Calculated properties

r2SCAN on HSE06 geometries run on Si₂N₂O (disilicon dinitride oxide) [Cmc2₁], B–F complex (B(Si)–F(O)), charge -1, spin 1/2, about C1 symmetry, nucleus: B with 3 N at 1.47 to 1.49 Å, part of the defect, 3.5 Å from the atom with the most spin (remark: this charge is never the stable one) finished: ¹¹B quadrupolar coupling constant CQ = 3.32 MHz, atomic spin population (Voronoi partitioning) = 0.021 electrons
r2SCAN on HSE06 geometries run on 4H-SiC [P63mc], B on C's site next to P on Si's site, 4H polytype, charge +1, spin 1/2, on the quasi-cubic site of C and the quasi-cubic site of Si, about C1 symmetry, nucleus: B with 1 P at 1.87 Å and 3 Si at 1.95 to 2.02 Å, part of the defect and with the most spin finished: ¹¹B quadrupolar coupling constant CQ = 1.23 MHz, atomic spin population (Voronoi partitioning) = 0.268 electrons
HSE06 hybrid DFT run on wurtzite gallium mononitride [P6₃mc], B–Mn complex (B(Ga)–Mn(Ga)), charge -1, spin 5/2, about C1 symmetry, nucleus: B with 4 N at 1.58 to 1.70 Å, part of the defect, 3.13 Å from the atom with the most spin finished: ¹¹B quadrupolar coupling constant CQ = -0.70 MHz, asymmetry of the EFG tensor = 0.40, atomic spin population (Voronoi partitioning) = 0.009 electrons, spin-up minus spin-down s occupation in the atom's PAW sphere = 0.002 electrons, l = 1 component of the spin population in the atom's PAW sphere = 0.003 electrons
HSE06 hybrid DFT run on c-boron nitride, Mg–H complex (Mg(B)–Hᵢ), charge +1, spin 1/2, about Cs symmetry, nucleus: B with 4 N at 1.52 to 1.57 Å, 1.52 Å from the atom with the most spin (remark: probably depends on the cell's size) finished: ¹¹B quadrupolar coupling constant CQ = 0.32 MHz, asymmetry of the EFG tensor = 0.68, atomic spin population (Voronoi partitioning) = -0.005 electrons, spin-up minus spin-down s occupation in the atom's PAW sphere = -0.003 electrons, l = 1 component of the spin population in the atom's PAW sphere = -0.006 electrons
PBEsol on HSE06 geometries run on hafnon (hafnium(IV) silicate), B–F complex (B(Si)–F(O)), charge -1, spin 1/2, about Cs symmetry, nucleus: B with 3 O at 1.44 to 1.46 Å, part of the defect and with the most spin (remark: this charge is never the stable one; the sign means little, as η is near 1) finished: ¹¹B quadrupolar coupling constant CQ = -0.56 MHz